gas-to-solid reaction forming one Mo(s) from MoCl5(g) and 5/2 CH3OH(g), with 5/2 HCHO(g) and 5 HCl(g) as by-products | rev-vdW-DF2 (remark: this method missed its lab check, putting depositions too far uphill) | electronic reaction energy 3.58 eV | reaction free energy with each gas at 1 bar (200 °C) 0.43 eV | reaction free energy with each gas at 1 bar (300 °C) -0.09 eV | reaction free energy with each gas at 1 bar (400 °C) -0.61 eV
reaction Ru(PhEt)(chd)(g) → Ru(s) + 5/6 cyclo[C(CHCH2)CHCHCHCHCH](g) + C6H6(g) + 4/3 CH4(g), PhEt: ethylbenzene, chd: 1,3-cyclohexadiene | optB88-vdW//rev-vdW-DF2 (remark: this method missed its lab check, putting depositions too far uphill) | electronic reaction energy -1.21 eV | reaction free energy with each gas at 1 bar (200 °C) -3.02 eV | reaction free energy with each gas at 1 bar (300 °C) -3.36 eV | reaction free energy with each gas at 1 bar (400 °C) -3.71 eV
reaction Rh(CH2CHCH2)3(g) + 3/4 CH3CH2OH(g) → Rh(s) + 3 CH3CHCH2(g) + 3/4 CH2CO(g) | optB88-vdW//rev-vdW-DF2 (remark: this method missed its lab check, putting depositions too far uphill) | electronic reaction energy -0.36 eV | reaction free energy with each gas at 1 bar (200 °C) -2.31 eV | reaction free energy with each gas at 1 bar (300 °C) -2.68 eV | reaction free energy with each gas at 1 bar (400 °C) -3.05 eV
reaction Ir(CH2CHCH2)3(g) → Ir(s) + 3 CH2CCH2(g) + 3/2 H2(g) | optB88-vdW//rev-vdW-DF2 (remark: this method missed its lab check, putting depositions too far uphill) | electronic reaction energy 3.25 eV | reaction free energy with each gas at 1 bar (200 °C) 0.03 eV | reaction free energy with each gas at 1 bar (300 °C) -0.53 eV | reaction free energy with each gas at 1 bar (400 °C) -1.08 eV
reaction MoI4(g) + 3/2 Si2H6(g) → MoSi2(s) + SiI4(g) + 9/2 H2(g) | RPBE//rev-vdW-DF2 (remark: this method missed its lab check, putting depositions too far uphill) | electronic reaction energy -2.77 eV | reaction free energy with each gas at 1 bar (200 °C) -4.07 eV | reaction free energy with each gas at 1 bar (300 °C) -4.31 eV | reaction free energy with each gas at 1 bar (400 °C) -4.55 eV